Calculated properties

r2SCAN run on low-density amorphous structure of InGaZnO4 at 5.53 grams per cubic centimetre, O atom (bonded to 1 In and 2 Ga; to 2 In and 2 Ga without the defect; 3.96 Å from the defect) at interstitial H (charge -1; as H on metal; nearest metals Zn at 1.7 Å, Ga at 1.8 Å, Zn at 2.2 Å, Ga at 2.9 Å and Ga at 3.1 Å) (remark: not checked against measurements; a learned potential made the glass; usually not the lowest form at this charge; without the cell's charged background, about 0.2 eV higher per unit of positive charge; with the core hole its sign may differ) finished: initial-state ΔBE(O 1s) vs. the O mean in the defect-free film = -0.51 eV, O 1s binding energy shift without final-state effects, relative to the same atom in the absence of the defect = -0.17 eV